With rev-vdW-DF2 with HSE06 band edges, we obtain for a Cl-on-P substitution in B3 aluminum monophosphide (chemical potentials referenced to the elemental phases) (remark: not checked against measurements) a formation energy for EF in the middle of the band gap of 0.52 eV and a lowest-formation-energy charge state at midgap of 2 e. With r²SCAN on r²SCAN+rVV10 geometries, we obtain for the 6-cation-layer rutile (P42/mnm) SnO₂(101) slab in vacuum (O adatoms bound as peroxide, 1 per 27 Å² on each surface) (remark: not checked against measurements) an E_surf (mean of both faces, relative to the crystal and free O2 at 0 K) of 2.2 J m-2, an energy above the bulk rutile polymorph (P42/mnm) plus free O₂ at 0 K of 626.2 meV per cation, a chemisorption energy per O from O₂ as a peroxo species on the bare film (negative when favoured) of 0.833 eV and a vacuum-level difference ΔE_vac between the two sides (absolute value) of 0.00 eV. Calculations on α-quartz SiO₂(0001) (9.7 geminal silanols per nm²) with adsorbed WCl₅ (non-dissociative adsorption, θ = 0.70 nm⁻²) with ωB97M-V//r²SCAN+rVV10 (remark: the same calculation in r2SCAN+rVV10 missed its lab check) yield an adsorption energy E_ads (negative = exothermic) of -1.02 eV. With r2SCAN meta-GGA, we obtain for an O atom (bonded to 1 Ga and 3 Zn; 3.55 Å from the defect) at interstitial H (charge -1; as H on metal; nearest metals Zn at 1.7 Å, Zn at 1.9 Å, Zn at 2.3 Å, Zn at 2.8 Å and Zn at 3.0 Å) in amorphous oxide of Ga and Zn in the atomic ratio 1:1 (remark: not checked against measurements; a learned potential made the glass; usually not the lowest form at this charge; includes a lasting rearrangement of the glass; without the cell's charged background, about 0.2 eV higher per unit of positive charge; with the core hole its sign may differ) an initial-state O 1s core-level shift (CLS) from the mean O binding energy in the defect-free film of 0.32 eV and a ΔEB(O 1s, initial state) with respect to the same site in the defect-free cell of 0.04 eV. Calculations on an In atom (bonded to 5 O and 1 H; to 5 O without the defect; 2.28 Å from the defect) at an O vacancy holding two H (charge 0; as two H on metals; the missing O was bonded to 3 In and 1 Zn; nearest metals In at 2.0 Å, In at 2.2 Å, In at 2.3 Å, Zn at 3.1 Å and Ga at 3.6 Å) in amorphous In-Ga-Zn oxide (In:Ga:Zn = 2:1:1) with LAK on r²SCAN geometries (remark: such values missed their lab check, which had only other elements; a learned potential made the glass) yield a nuclear quadrupole interaction constant C_Q(¹¹⁵In) of 216 MHz. Calculations on an ordered monolayer of the thiol C11H24S (R-SH → RS* + H*, R = undecyl, H* on a surface anion) on clean monoclinic HfO₂(1̄11) (areal density 2.29 nm⁻², 1-molecule supercell) with rev-vdW-DF2 (remark: this kind of calculation missed its lab check) yield a coating thickness t (highest atom of the surface before coating to highest atom of the monolayer, H ignored) of 7.1 angstrom. Calculations on C on Si's site with added H near the interface of HfO2/SiO2 on Si0.75Ge0.25(001) strained to Si (3.1 Å into the Si₀.₇₅Ge₀.₂₅ from interface 1, its upper (001) face against SiO₂) with HISS (remark: one site in one model; not checked against measurements) yield an Eb(H) at constant q = 0 (vs. free H atom, Eb > 0 means bound) of 2.19 eV, a binding energy of H in the p-type limit (EF at the Si₀.₇₅Ge₀.₂₅ VBM, free-atom reference, positive if bound) of 2.19 eV, a binding energy with respect to free atomic hydrogen for a mid-gap Fermi level in Si₀.₇₅Ge₀.₂₅ (positive means favourable) of 2.19 eV and an energy gain on capture of a neutral H atom from vacuum (Fermi level at the Si₀.₇₅Ge₀.₂₅ conduction-band minimum, positive if exothermic) of 2.37 eV. Calculations on an O atom (of a hydroxyl; neighbours Zn at 2.02 Å (which has 4 O), In at 2.21 Å (6 O), Zn at 2.26 Å (5 O); H at 0.970 Å; 0.97 Å from the defect) at interstitial H (charge +1; as a hydroxyl; nearest metals Zn at 2.5 Å, Zn at 2.7 Å, Zn at 2.8 Å, In at 2.9 Å and Ga at 3.6 Å) in a-In–Ga–Zn–O with cation ratio In:Ga:Zn = 4:2:3 with HSE06 ΔSCF on r²SCAN geometries (remark: a learned potential made the glass; without the cell's charged background, about 0.2 eV higher per unit of positive charge) yield an O 1s binding energy relative to the average for oxygen in the defect-free film of 1.61 eV.